Simulation summary

We ran r2SCAN+rVV10 on NiPtS₂Br₂ (space group P3̄m1) and found that its modulus of rigidity is 23 GPa and its elastic modulus is 57 GPa.

We ran r2SCAN on K₂NaAsSeS₃ (space group Cm) and found that its modulus of rigidity is 9 GPa and its elastic modulus is 22 GPa.

We ran r2SCAN on Ag2SiP2 (space group I-42d) and found that its modulus of rigidity is 41 GPa and its elastic modulus is 108 GPa.

When GeO (space group P2₁2₁2₁) is calculated with r2SCAN, the modulus of rigidity is 19 GPa and the elastic modulus is 47 GPa.

We ran r2SCAN on MnCo₃ (space group P4/mmm) and found that its modulus of rigidity is 112 GPa and its elastic modulus is 279 GPa.

We ran r2SCAN on CaTa₂N₄ (space group C2/m) and found that its modulus of rigidity is 96 GPa and its elastic modulus is 240 GPa.

We ran r2SCAN on Ca₅MgZn₈O₂N₈ (space group R3̄m) and found that its modulus of rigidity is 82 GPa and its elastic modulus is 204 GPa.

When Ge₃SiO₄Se₄ (space group P4̄) is calculated with r2SCAN, the modulus of rigidity is 21 GPa and the elastic modulus is 54 GPa.